Simulation summary

compound; symmetry; system; method; remark; result
V2Mg3Se8; R-3m, rhombohedral; -; hybrid DFT (HSE06); -; calculated bandgap 0.84 eV
Mo4Co3Pt3; P3m1; -; EAM (force field); without LO-TO splitting; maximum zone-center phonon frequency (no LO-TO splitting) 260 cm-1
SnSbSe2; P21/m, monoclinic; -; DFT (r2SCAN); -; "shortest center-to-vertex distance in the Sn coordination polyhedron 2.737 angstrom; largest Sn–ligand distance in the first coordination shell 3.312 angstrom"
C8H10S4; P21; -; rVV10; -; average volume per atom 11.3 Å3/atom
Pt4S; P-421c, tetragonal; -; DFT (PBEsol); -; average volume per atom 14.9 Å3/atom
C18H22As2O4; P-1; -; B3PW91; -; calculated bandgap 4.02 eV
WSr3O6; C2/m, monoclinic; -; DFT (PBEsol); -; average volume per atom 14.7 Å3/atom
W4Se5Te3; Cm, monoclinic; +3.6% [010] uniaxial strain, lateral dimensions fixed; rev-vdW-DF2; -; conduction-band effective mass 0.53 mₑ